Computed values

r²SCAN gives the erbium cobalt silicide ErCo9Si2 [I4_1/amd] an orbital-resolved DOS at EF for Er 5d (eV⁻¹ per Er atom) of 0.46, an orbital-resolved DOS at EF for Co 3d (eV⁻¹ per Co atom) of 0.84 and an orbital-resolved DOS at EF for Si 3p (eV⁻¹ per Si atom) of 0.34. r²SCAN predicts that ErPdAl [Pnma] has an orbital-resolved DOS at EF for Er 5d (eV⁻¹ per Er atom) of 0.51, an orbital-resolved DOS at EF for Pd 4d (eV⁻¹ per Pd atom) of 0.12 and an orbital-resolved DOS at EF for Al 3p (eV⁻¹ per Al atom) of 0.38. r²SCAN predicts that the Y-Co-In compound Y6Co2In [Immm] has an orbital-resolved DOS at EF for Y 4d (eV⁻¹ per Y atom) of 0.61, an orbital-resolved DOS at EF for Co 3d (eV⁻¹ per Co atom) of 0.56, an orbital-resolved DOS at EF for In 5s (eV⁻¹ per In atom) of 0.023 and an orbital-resolved DOS at EF for In 5p (eV⁻¹ per In atom) of 0.27. r²SCAN gives the strontium rhodium silicide SrRh2Si2 [I4/mmm] an orbital-resolved DOS at EF for Sr 4d (eV⁻¹ per Sr atom) of 0.24, an orbital-resolved DOS at EF for Rh 4d (eV⁻¹ per Rh atom) of 0.23 and an orbital-resolved DOS at EF for Si 3p (eV⁻¹ per Si atom) of 0.21. r²SCAN predicts that the Sc-Zr-Ti-Bi compound ScZr2TiBi2 [I4mm] has an orbital-resolved DOS at EF for Sc 3d (eV⁻¹ per Sc atom) of 0.95, an orbital-resolved DOS at EF for Zr 4d (eV⁻¹ per Zr atom) of 1.11, an orbital-resolved DOS at EF for Ti 3d (eV⁻¹ per Ti atom) of 1.16, an orbital-resolved DOS at EF for Bi 6s (eV⁻¹ per Bi atom) of 0.007 and an orbital-resolved DOS at EF for Bi 6p (eV⁻¹ per Bi atom) of 0.11. r²SCAN predicts that the Y-Mn-Pt-Al compound Y2MnPt4Al3 [P-4m2] has an orbital-resolved DOS at EF for Y 4d (eV⁻¹ per Y atom) of 0.87, an orbital-resolved DOS at EF for Mn 3d (eV⁻¹ per Mn atom) of 0.56, an orbital-resolved DOS at EF for Pt 5d (eV⁻¹ per Pt atom) of 0.20 and an orbital-resolved DOS at EF for Al 3p (eV⁻¹ per Al atom) of 0.42. r²SCAN gives the Sc-Rh-Ga compound Sc2RhGa [P4/mmm] an orbital-resolved DOS at EF for Sc 3d (eV⁻¹ per Sc atom) of 0.51, an orbital-resolved DOS at EF for Rh 4d (eV⁻¹ per Rh atom) of 0.55, an orbital-resolved DOS at EF for Ga 4s (eV⁻¹ per Ga atom) of 0.043 and an orbital-resolved DOS at EF for Ga 4p (eV⁻¹ per Ga atom) of 0.28. r²SCAN predicts that the barium nickel silicide BaNi3Si2 [P6_3/mmc] has an orbital-resolved DOS at EF for Ba 5d (eV⁻¹ per Ba atom) of 0.59, an orbital-resolved DOS at EF for Ni 3d (eV⁻¹ per Ni atom) of 0.60 and an orbital-resolved DOS at EF for Si 3p (eV⁻¹ per Si atom) of 0.37. r²SCAN gives Al1 Ni1 Pt2 Zn2 Zr3 [Amm2] an orbital-resolved DOS at EF for Zr 4d (eV⁻¹ per Zr atom) of 0.88, an orbital-resolved DOS at EF for Ni 3d (eV⁻¹ per Ni atom) of 0.46, an orbital-resolved DOS at EF for Pt 5d (eV⁻¹ per Pt atom) of 0.18, an orbital-resolved DOS at EF for Zn 3d (eV⁻¹ per Zn atom) of 0.012 and an orbital-resolved DOS at EF for Al 3p (eV⁻¹ per Al atom) of 0.49. r2SCAN+U gives the calcium lanthanum manganese oxide CaLaMn2O6 [P2_1/m] an orbital-resolved DOS at EF for Ca 3d (eV⁻¹ per Ca atom) of 0.006, an orbital-resolved DOS at EF for La 5d (eV⁻¹ per La atom) of 0.007, an orbital-resolved DOS at EF for La 4f (eV⁻¹ per La atom) of 0.002, an orbital-resolved DOS at EF for Mn 3d (eV⁻¹ per Mn atom) of 0.35 and an orbital-resolved DOS at EF for O 2p (eV⁻¹ per O atom) of 0.078. r2SCAN+rVV10 predicts that the rubidium thorium plutonium sulfide Rb2ThPuS4 [P2/m] has an orbital-resolved DOS at EF for Th 6d (eV⁻¹ per Th atom) of 0.32, an orbital-resolved DOS at EF for Th 5f (eV⁻¹ per Th atom) of 0.084, an orbital-resolved DOS at EF for Pu 6d (eV⁻¹ per Pu atom) of 0.30, an orbital-resolved DOS at EF for Pu 5f (eV⁻¹ per Pu atom) of 1.46 and an orbital-resolved DOS at EF for S 3p (eV⁻¹ per S atom) of 0.025. r²SCAN gives As4 Hf1 Ni1 Pd3 Zr2 [Pm] an orbital-resolved DOS at EF for Hf 5d (eV⁻¹ per Hf atom) of 0.12, an orbital-resolved DOS at EF for Zr 4d (eV⁻¹ per Zr atom) of 0.17, an orbital-resolved DOS at EF for Ni 3d (eV⁻¹ per Ni atom) of 0.16, an orbital-resolved DOS at EF for Pd 4d (eV⁻¹ per Pd atom) of 0.061, an orbital-resolved DOS at EF for As 4s (eV⁻¹ per As atom) of 0.003 and an orbital-resolved DOS at EF for As 4p (eV⁻¹ per As atom) of 0.066. r²SCAN predicts that the calcium palladium silicide Ca2PdSi2 [C2/m] has an orbital-resolved DOS at EF for Ca 3d (eV⁻¹ per Ca atom) of 0.29, an orbital-resolved DOS at EF for Pd 4d (eV⁻¹ per Pd atom) of 0.24 and an orbital-resolved DOS at EF for Si 3p (eV⁻¹ per Si atom) of 0.48. r²SCAN gives Ta5Nb [Cmmm] an orbital-resolved DOS at EF for Ta 5d (eV⁻¹ per Ta atom) of 1.09 and an orbital-resolved DOS at EF for Nb 4d (eV⁻¹ per Nb atom) of 1.07. r²SCAN gives the Ba-Ga compound BaGa [Pnma] an orbital-resolved DOS at EF for Ba 5d (eV⁻¹ per Ba atom) of 0.38, an orbital-resolved DOS at EF for Ga 4s (eV⁻¹ per Ga atom) of 0.011 and an orbital-resolved DOS at EF for Ga 4p (eV⁻¹ per Ga atom) of 0.37. r²SCAN predicts that Ta3O8 [Pmma] has an orbital-resolved DOS at EF for Ta 5d (eV⁻¹ per Ta atom) of 0.005 and an orbital-resolved DOS at EF for O 2p (eV⁻¹ per O atom) of 0.32.